| formula | system | functional | remark | PtSe2 CBM referenced to the vacuum level on the polar-layer side [eV] |
|---|---|---|---|---|
| PtSe2 monolayer on a polar CuBiP2Se6 monolayer | √3×√3 on 1×1 cells, rotated by 30°, the polar layer strained to fit, the polar layer's dipole away from PtSe2, which lies on its side without the Cu | r²SCAN+rVV10 | not checked against measurements | -3.997 |